With PBEsol, we obtain for gallium replacing gold (Ga(Au)) in Au1 Pd1 Ti2 [Pmm2] (12.5% Ga doping) a unit-cell parameter a of 2.752 angstrom, a b-axis length of 4.612 angstrom, a c lattice constant of 4.894 angstrom, an average distance from the dopant site to its 12 nearest neighbors of 2.781 angstrom and a volumetric strain based on volume per atom of -0.528 %.
Calculations on lead replacing indium (Pb(In)) in Al1 Ga1 In2 O6 [P-6m2] (substituted fraction x = 1/6) with PBEsol yield a unit-cell parameter a of 3.312 angstrom, a c lattice constant of 12.04 angstrom, an average distance from the dopant site to its 6 nearest neighbors of 2.320 angstrom and a volumetric strain based on volume per atom of 2.103 %.
With PBEsol, we obtain for manganese replacing cobalt (Mn(Co)) in Co1 Fe3 [P4/mmm] (25% Mn doping) a unit-cell parameter a of 3.951 angstrom, a c lattice constant of 2.794 angstrom, an average distance from the dopant site to its 8 nearest neighbors of 2.414 angstrom and a volumetric strain based on volume per atom of -0.631 %.
Calculations on Fe substituting for Mo in 2H-MoS2 [P63/mmc] (under +0.75% of biaxial strain in the (0001) plane, 1 in 8) with PBE+D3(BJ) yield a unit-cell parameter a of 3.173 angstrom, a c lattice constant of 11.99 angstrom, an average distance from the dopant site to its 6 nearest neighbors of 2.331 angstrom and a volumetric strain based on volume per atom of -0.543 %.
With PBEsol, we obtain for chlorine replacing oxygen (Cl(O)) in Mg1 O2 Zn1 [R-3m] (substituted fraction x = 1/14) a unit-cell parameter a of 3.077 angstrom, a c lattice constant of 14.96 angstrom, an average distance from the dopant site to its 6 nearest neighbors of 2.419 angstrom and a volumetric strain based on volume per atom of 7.205 %.
Calculations on fcc Co with PBE yield a unit-cell parameter a of 3.518 angstrom, a ρ of 8.990 g/cm^3, a ⟨dNN⟩ of 2.488 angstrom and a minimum interatomic distance of 2.488 angstrom. In experiments on Co (Fm-3m), a = 3.548 Å (α, fcc, phase not stable at room temperature, measurement temperature unclear) and the density is 8.8 g/cm³ (fcc, 298 K).
With PBEsol, we obtain for mercury replacing gallium (Hg(Ga)) (site 3 of 4) in Al3 As7 Ga4 [Cm] (substituted fraction x = 1/12) a unit-cell parameter a of 6.985 angstrom, a b-axis length of 4.032 angstrom, a c lattice constant of 23.17 angstrom, an average distance from the dopant site to its 4 nearest neighbors of 2.586 angstrom and a volumetric strain based on volume per atom of 0.838 %.
With PBE, we obtain for P2 Ta1 V1 [Imm2] a unit-cell parameter a of 3.229 angstrom, a b-axis length of 3.289 angstrom, a c lattice constant of 11.04 angstrom, a ρ of 8.326 g/cm^3, a ⟨dNN⟩ of 2.442 angstrom and a minimum interatomic distance of 2.402 angstrom.